Relaxed structures from a DFT study of Ge on As's site at the Ga core of the Lomer edge dislocation in GaAs (F-43m)

They can include metastable forms and reference structures, such as a clean host or a free molecule. Learned potentials proposed many of the starting structures, and made any amorphous part.

The defect in the dipole's cell (As279Ga280Ge, charge +1), relaxed in r2SCAN:
560
Lattice="19.9079 -20.1493 -2.0116 19.9108 20.1493 1.9971 0 0 16.0337" pbc="T T T"
Ga 19.951 -18.001 -0.011
As 22.045 -16.57 -0.014
As 18.072 -16.508 -0.012
Ga 20.448 -12.25 -0.013
Ga 24.44 -12.291 -0.014
Ga 16.553 -12.136 -0.011
Ga 12.635 -11.971 -0.007
As 26.516 -10.89 -0.012
As 22.461 -10.816 -0.013
As 10.617 -10.665 -0.005
As 14.642 -10.67 -0.01
As 18.538 -10.75 -0.012
Ga 8.62 -6.667 0
Ga 12.605 -6.667 -0.009
Ga 16.511 -6.556 -0.011
Ga 20.381 -6.475 -0.011
Ga 24.386 -6.471 -0.011
Ga 28.472 -6.386 -0.011
Ga 32.582 -6.386 -0.011
As 10.616 -5.361 -0.003
As 6.715 -5.219 0.001
As 14.512 -5.216 -0.006
As 18.369 -5.033 -0.008
As 22.328 -5.025 -0.009
As 26.363 -4.976 -0.011
As 34.69 -4.977 -0.012
As 30.527 -4.859 -0.011
Ga 9.386 -1.227 -0.005
Ga 11.827 -1.226 -0.003
Ga 5.551 -0.818 -0.007
Ga 15.672 -0.816 -0.008
Ga 1.537 -0.738 -0.002
Ga 19.694 -0.738 -0.006
Ga 23.735 -0.697 -0.008
Ga 37.319 -0.696 -0.015
Ga 27.825 -0.622 -0.01
Ga 33.23 -0.62 -0.013
As 19.549 -19.401 1.994
Ga 18.295 -15.093 1.992
Ga 22.264 -15.144 1.989
As 20.331 -13.673 1.991
As 24.353 -13.747 1.989
As 16.479 -13.512 1.994
Ga 18.543 -9.357 1.992
Ga 22.465 -9.37 1.991
Ga 26.505 -9.401 1.991
Ga 10.616 -9.322 1.999
Ga 14.638 -9.325 1.993
As 8.605 -8.009 2.004
As 12.629 -8.009 1.996
As 16.588 -7.926 1.994
As 20.482 -7.898 1.993
As 24.471 -7.93 1.992
As 28.515 -7.882 1.993
Ga 10.606 -4.028 2
Ga 6.83 -3.854 2.006
Ga 14.388 -3.85 1.995
Ga 18.167 -3.619 1.995
Ga 22.138 -3.594 1.995
Ga 26.228 -3.522 1.994
Ga 34.827 -3.522 1.992
Ga 30.528 -3.366 1.993
As 8.785 -2.513 1.997
As 12.434 -2.51 2.005
As 5.106 -2.207 2.002
As 16.12 -2.206 2
As 20.056 -2.143 1.998
As 24.066 -2.115 1.996
As 36.986 -2.115 1.99
As 28.228 -2.023 1.994
As 32.826 -2.022 1.991
Ga 8.284 1.928 1.998
Ga 12.939 1.926 2.006
Ga 4.07 2.106 2
Ga 17.159 2.103 2.001
Ga 21.191 2.146 1.999
Ga 25.133 2.207 1.997
Ga 35.923 2.209 1.988
Ga 28.795 2.685 1.993
Ga 32.261 2.686 1.992
Ge 10.614 3.084 2
As 6.262 3.435 1.996
As 14.968 3.428 2.006
As 19.096 3.576 2.003
As 23.072 3.638 2
As 26.773 3.938 1.996
As 34.283 3.939 1.989
As 30.527 4.284 1.992
Ga 8.601 7.699 1.998
Ga 12.635 7.697 2.003
Ga 16.7 7.855 2.004
Ga 20.693 7.895 2.003
Ga 24.591 8.011 1.999
Ga 28.51 8.178 1.995
As 10.618 9.229 2
As 14.626 9.258 2.001
As 18.681 9.328 2.003
As 22.604 9.395 2.001
As 26.503 9.478 1.999
Ga 24.628 13.59 2.001
Ga 16.759 13.678 2.001
Ga 20.761 13.672 2
As 18.815 15.124 1.999
As 22.772 15.114 1.999
Ga 19.951 -18.002 3.997
As 22.045 -16.567 3.994
As 18.073 -16.508 3.997
Ga 20.448 -12.25 3.995
Ga 24.44 -12.291 3.992
Ga 16.553 -12.136 3.997
Ga 12.635 -11.971 4.001
As 26.513 -10.885 3.998
As 22.461 -10.816 3.995
As 10.617 -10.665 4.003
As 14.642 -10.67 3.998
As 18.539 -10.75 3.997
Ga 8.62 -6.667 4.008
Ga 12.605 -6.667 3.998
Ga 16.511 -6.556 3.997
Ga 20.382 -6.475 3.997
Ga 24.386 -6.471 3.997
Ga 28.473 -6.385 3.996
Ga 32.582 -6.386 3.997
As 10.616 -5.361 4.003
As 6.715 -5.219 4.007
As 14.512 -5.216 3.999
As 18.369 -5.033 3.999
As 22.328 -5.025 3.999
As 26.363 -4.976 3.998
As 34.69 -4.977 3.996
As 30.527 -4.858 3.997
Ga 9.387 -1.228 4.005
Ga 11.827 -1.228 4.006
Ga 5.553 -0.817 4.011
Ga 15.673 -0.817 4.007
Ga 1.538 -0.737 4.006
Ga 19.694 -0.738 4.001
Ga 23.735 -0.698 4
Ga 37.319 -0.696 3.993
Ga 27.825 -0.622 3.998
Ga 33.231 -0.62 3.995
As 7.728 0.527 3.986
As 13.5 0.522 3.997
As 3.671 0.695 4.001
As 17.56 0.693 4.003
As 21.593 0.747 4.003
As 25.629 0.82 4.001
As 35.426 0.822 3.992
As 29.285 1.348 3.997
As 31.772 1.349 3.996
Ga 10.611 4.6 3.966
Ga 6.414 4.898 3.989
Ga 14.814 4.896 3.995
Ga 18.876 5.002 4.005
Ga 22.849 5.053 4.004
Ga 26.681 5.309 4
Ga 34.376 5.311 3.993
Ga 30.528 5.583 3.997
As 8.585 6.207 4.012
As 12.645 6.204 4.015
As 16.787 6.397 4.008
As 20.811 6.471 4.007
As 24.666 6.635 4.003
As 28.518 6.844 3.999
As 32.538 6.845 3.994
Ga 10.618 10.734 4.002
Ga 14.64 10.747 4.004
Ga 18.677 10.776 4.006
Ga 22.599 10.789 4.005
Ga 26.504 10.823 4.003
As 16.673 12.217 4.005
As 20.66 12.247 4.005
As 24.554 12.22 4.004
As 12.629 12.267 4.004
Ga 22.972 16.528 4.002
Ga 19.005 16.555 4.002
As 21.085 18.005 4
As 19.549 -19.401 6.002
Ga 18.295 -15.093 6.001
Ga 22.264 -15.144 5.998
As 20.332 -13.673 5.999
As 24.352 -13.745 5.997
As 16.479 -13.512 6.002
Ga 18.543 -9.357 6
Ga 22.466 -9.37 5.999
Ga 26.504 -9.398 6.001
Ga 10.616 -9.323 6.007
Ga 14.638 -9.325 6.001
As 8.605 -8.01 6.012
As 12.629 -8.009 6.003
As 16.588 -7.926 6.001
As 20.482 -7.899 6.001
As 24.47 -7.929 6.002
As 28.515 -7.88 6.002
Ga 10.606 -4.032 6.007
Ga 6.829 -3.858 6.014
Ga 14.391 -3.855 6.003
Ga 18.171 -3.623 6.005
Ga 22.139 -3.594 6.003
Ga 26.228 -3.522 6.002
Ga 34.826 -3.522 6
Ga 30.528 -3.366 6.001
As 8.784 -2.517 6.003
As 12.436 -2.516 6.011
As 5.103 -2.214 6.01
As 16.123 -2.212 6.008
As 20.057 -2.144 6.005
As 24.066 -2.115 6.004
As 36.986 -2.115 5.998
As 28.228 -2.023 6.002
As 32.826 -2.022 6
Ga 8.198 1.897 5.998
Ga 13.026 1.895 6.004
Ga 4.06 2.097 6.005
Ga 17.168 2.095 6.007
Ga 21.191 2.145 6.007
Ga 25.132 2.207 6.006
Ga 35.923 2.209 5.996
Ga 28.795 2.685 6.002
Ga 32.261 2.686 6
As 10.615 3.103 6.014
As 6.248 3.456 6
As 14.982 3.452 6.01
As 19.095 3.578 6.011
As 23.071 3.638 6.009
As 26.772 3.938 6.004
As 34.283 3.939 5.998
As 30.527 4.284 6.001
Ga 8.598 7.712 6.004
Ga 12.639 7.711 6.003
Ga 16.7 7.855 6.009
Ga 20.693 7.895 6.01
Ga 24.591 8.011 6.007
Ga 28.51 8.178 6.003
As 10.618 9.234 6.009
As 14.63 9.263 6.013
As 18.681 9.329 6.011
As 22.604 9.395 6.009
As 26.503 9.478 6.007
Ga 24.628 13.59 6.008
Ga 16.759 13.678 6.009
Ga 20.761 13.672 6.008
As 18.815 15.124 6.006
As 22.772 15.114 6.005
Ga 19.95 -18.002 8.006
As 22.044 -16.566 8.003
As 18.073 -16.508 8.005
Ga 20.449 -12.25 8.004
Ga 24.441 -12.291 8.003
Ga 16.553 -12.136 8.006
Ga 12.635 -11.971 8.009
As 26.516 -10.889 8.005
As 22.461 -10.816 8.003
As 10.617 -10.665 8.012
As 14.642 -10.67 8.006
As 18.539 -10.75 8.005
Ga 8.62 -6.669 8.016
Ga 12.605 -6.668 8.007
Ga 16.512 -6.558 8.005
Ga 20.383 -6.477 8.006
Ga 24.385 -6.469 8.005
Ga 28.473 -6.384 8.006
Ga 32.581 -6.385 8.006
As 10.616 -5.363 8.012
As 6.715 -5.222 8.016
As 14.513 -5.219 8.008
As 18.37 -5.035 8.008
As 22.327 -5.024 8.007
As 26.363 -4.976 8.006
As 34.69 -4.976 8.005
As 30.527 -4.857 8.005
Ga 9.39 -1.243 8.012
Ga 11.826 -1.243 8.014
Ga 5.544 -0.824 8.014
Ga 15.68 -0.823 8.011
Ga 1.535 -0.74 8.014
Ga 19.697 -0.741 8.01
Ga 23.735 -0.698 8.009
Ga 37.319 -0.697 8.002
Ga 27.825 -0.622 8.007
Ga 33.23 -0.62 8.004
As 7.739 0.519 8.007
As 13.487 0.517 8.017
As 3.67 0.695 8.011
As 17.56 0.693 8.013
As 21.592 0.747 8.011
As 25.629 0.821 8.01
As 35.426 0.822 8.001
As 29.285 1.348 8.006
As 31.771 1.349 8.004
Ga 10.616 4.616 8.012
Ga 6.411 4.901 8.006
Ga 14.818 4.897 8.012
Ga 18.876 5.002 8.014
Ga 22.848 5.053 8.013
Ga 26.68 5.309 8.008
Ga 34.376 5.311 8.002
Ga 30.528 5.583 8.005
As 8.585 6.205 8.01
As 12.647 6.204 8.012
As 16.787 6.4 8.016
As 20.81 6.472 8.015
As 24.665 6.635 8.011
As 28.518 6.844 8.007
As 32.538 6.845 8.003
Ga 10.618 10.737 8.011
Ga 14.641 10.751 8.015
Ga 18.677 10.776 8.015
Ga 22.598 10.789 8.014
Ga 26.505 10.823 8.011
As 16.674 12.219 8.015
As 20.66 12.247 8.013
As 24.554 12.22 8.012
As 12.629 12.268 8.014
Ga 22.968 16.524 8.011
Ga 19.005 16.555 8.01
As 21.084 18.005 8.007
As 19.549 -19.401 10.011
Ga 18.295 -15.093 10.01
Ga 22.264 -15.144 10.009
As 20.332 -13.672 10.008
As 24.352 -13.744 10.007
As 16.479 -13.512 10.011
Ga 18.543 -9.357 10.009
Ga 22.466 -9.371 10.008
Ga 26.504 -9.398 10.008
Ga 10.616 -9.323 10.016
Ga 14.638 -9.325 10.01
As 8.605 -8.01 10.021
As 12.629 -8.01 10.012
As 16.588 -7.926 10.011
As 20.482 -7.899 10.01
As 24.47 -7.929 10.008
As 28.515 -7.88 10.009
Ga 10.607 -4.034 10.017
Ga 6.828 -3.862 10.023
Ga 14.392 -3.858 10.011
Ga 18.171 -3.624 10.012
Ga 22.14 -3.595 10.012
Ga 26.228 -3.522 10.011
Ga 34.826 -3.522 10.009
Ga 30.528 -3.366 10.01
As 8.783 -2.52 10.014
As 12.437 -2.519 10.022
As 5.105 -2.214 10.018
As 16.121 -2.212 10.017
As 20.057 -2.144 10.014
As 24.066 -2.115 10.013
As 36.986 -2.115 10.006
As 28.228 -2.023 10.011
As 32.826 -2.022 10.008
Ga 8.188 1.9 10.014
Ga 13.035 1.898 10.021
Ga 4.057 2.096 10.016
Ga 17.172 2.093 10.018
Ga 21.191 2.145 10.016
Ga 25.132 2.207 10.014
Ga 35.923 2.209 10.005
Ga 28.795 2.685 10.01
Ga 32.261 2.686 10.009
As 10.615 3.096 10.018
As 6.243 3.459 10.013
As 14.986 3.454 10.022
As 19.096 3.579 10.02
As 23.071 3.639 10.017
As 26.772 3.938 10.012
As 34.283 3.94 10.006
As 30.527 4.284 10.009
Ga 8.603 7.707 10.016
Ga 12.632 7.706 10.018
Ga 16.7 7.855 10.02
Ga 20.693 7.895 10.019
Ga 24.59 8.011 10.016
Ga 28.51 8.178 10.011
As 10.618 9.234 10.017
As 14.626 9.259 10.018
As 18.68 9.329 10.02
As 22.604 9.395 10.018
As 26.503 9.478 10.015
Ga 24.627 13.588 10.017
Ga 16.76 13.68 10.017
Ga 20.76 13.67 10.017
As 18.816 15.125 10.015
As 22.771 15.111 10.015
Ga 19.95 -18.002 12.015
As 22.045 -16.567 12.013
As 18.073 -16.508 12.014
Ga 24.44 -12.291 12.014
Ga 20.448 -12.25 12.013
Ga 16.553 -12.136 12.014
Ga 12.635 -11.97 12.018
As 26.513 -10.885 12.01
As 22.461 -10.816 12.012
As 10.617 -10.664 12.021
As 14.642 -10.67 12.015
As 18.538 -10.75 12.014
Ga 8.62 -6.669 12.025
Ga 12.605 -6.668 12.016
Ga 16.512 -6.558 12.014
Ga 20.383 -6.477 12.014
Ga 24.387 -6.471 12.014
Ga 28.473 -6.386 12.014
Ga 32.581 -6.386 12.015
As 10.616 -5.363 12.022
As 6.715 -5.222 12.026
As 14.513 -5.219 12.019
As 18.37 -5.035 12.016
As 22.328 -5.025 12.016
As 26.363 -4.976 12.014
As 34.689 -4.977 12.013
As 30.527 -4.858 12.014
Ga 9.39 -1.243 12.021
Ga 11.826 -1.244 12.023
Ga 5.544 -0.824 12.023
Ga 15.68 -0.824 12.021
Ga 1.535 -0.741 12.024
Ga 19.696 -0.74 12.019
Ga 23.735 -0.698 12.017
Ga 37.319 -0.697 12.011
Ga 27.825 -0.621 12.015
Ga 33.23 -0.62 12.012
As 7.739 0.519 12.018
As 13.487 0.517 12.029
As 3.67 0.695 12.022
As 17.56 0.693 12.024
As 21.592 0.747 12.02
As 25.628 0.821 12.018
As 35.426 0.822 12.009
As 29.285 1.348 12.014
As 31.771 1.349 12.013
Ga 10.616 4.616 12.022
Ga 6.411 4.901 12.022
Ga 14.818 4.897 12.029
Ga 18.876 5.002 12.025
Ga 22.848 5.053 12.022
Ga 26.68 5.31 12.017
Ga 34.376 5.312 12.01
Ga 30.528 5.583 12.014
As 8.585 6.205 12.022
As 12.647 6.204 12.025
As 16.787 6.4 12.026
As 20.81 6.472 12.024
As 24.665 6.635 12.02
As 28.518 6.844 12.016
As 32.538 6.845 12.011
Ga 10.618 10.737 12.023
Ga 14.641 10.751 12.021
Ga 18.676 10.775 12.024
Ga 22.598 10.788 12.022
Ga 26.504 10.823 12.02
As 16.674 12.219 12.02
As 20.659 12.246 12.021
As 24.554 12.219 12.021
As 12.629 12.268 12.021
Ga 22.967 16.523 12.019
Ga 19.004 16.554 12.019
As 21.084 18.005 12.016
As 19.548 -19.401 14.019
Ga 18.295 -15.093 14.018
Ga 22.264 -15.144 14.018
As 20.331 -13.673 14.016
As 24.352 -13.747 14.016
As 16.479 -13.512 14.019
Ga 18.543 -9.357 14.018
Ga 22.465 -9.37 14.017
Ga 26.505 -9.401 14.018
Ga 10.616 -9.323 14.025
Ga 14.638 -9.325 14.019
As 8.605 -8.01 14.03
As 12.629 -8.009 14.022
As 16.588 -7.926 14.02
As 20.482 -7.898 14.019
As 24.471 -7.93 14.018
As 28.516 -7.882 14.018
Ga 10.606 -4.031 14.026
Ga 6.829 -3.858 14.031
Ga 14.39 -3.855 14.02
Ga 18.17 -3.623 14.02
Ga 22.139 -3.595 14.02
Ga 26.228 -3.522 14.019
Ga 34.826 -3.522 14.017
Ga 30.528 -3.366 14.018
As 8.784 -2.517 14.024
As 12.435 -2.515 14.034
As 5.102 -2.214 14.026
As 16.122 -2.212 14.026
As 20.057 -2.144 14.024
As 24.066 -2.115 14.021
As 36.985 -2.115 14.015
As 28.228 -2.023 14.019
As 32.826 -2.022 14.017
Ga 8.193 1.896 14.031
Ga 13.028 1.894 14.038
Ga 4.059 2.097 14.028
Ga 17.168 2.094 14.03
Ga 21.191 2.145 14.025
Ga 25.132 2.207 14.023
Ga 35.923 2.209 14.013
Ga 28.795 2.685 14.019
Ga 32.261 2.686 14.017
As 10.613 3.1 14.018
As 6.245 3.458 14.025
As 14.983 3.452 14.036
As 19.095 3.578 14.03
As 23.071 3.638 14.026
As 26.772 3.938 14.021
As 34.283 3.94 14.015
As 30.527 4.284 14.018
Ga 8.597 7.711 14.03
Ga 12.639 7.711 14.034
Ga 16.7 7.855 14.031
Ga 20.693 7.895 14.028
Ga 24.59 8.011 14.024
Ga 28.51 8.178 14.02
As 10.618 9.233 14.026
As 14.63 9.263 14.024
As 18.681 9.328 14.029
As 22.604 9.395 14.027
As 26.503 9.478 14.024
Ga 24.627 13.588 14.026
Ga 16.759 13.678 14.026
Ga 20.759 13.67 14.025
As 18.815 15.123 14.024
As 22.77 15.111 14.023
As 7.726 0.526 16.04
As 3.67 0.695 16.032
As 17.56 0.693 16.034
As 21.593 0.747 16.029
As 25.629 0.82 16.027
As 35.426 0.822 16.018
As 29.285 1.348 16.023
As 31.771 1.349 16.021
Ga 6.414 4.899 16.04
Ga 14.813 4.895 16.047
Ga 18.875 5.002 16.034
Ga 22.848 5.053 16.03
Ga 26.681 5.309 16.025
Ga 34.375 5.311 16.019
Ga 30.528 5.583 16.022
As 8.586 6.205 16.02
As 12.645 6.205 16.024
As 16.787 6.397 16.035
As 20.811 6.472 16.033
As 24.666 6.635 16.028
As 28.518 6.844 16.024
As 32.537 6.845 16.02
Ga 10.618 10.734 16.032
Ga 14.64 10.748 16.032
Ga 18.677 10.775 16.032
Ga 22.598 10.789 16.031
Ga 26.504 10.823 16.028
As 16.673 12.218 16.03
As 20.66 12.247 16.03
As 24.554 12.22 16.03
As 12.629 12.267 16.03
Ga 22.967 16.523 16.026
Ga 19.004 16.554 16.028
As 21.083 18.005 16.026
As 13.499 0.524 16.053
Ga 10.615 4.597 16.064
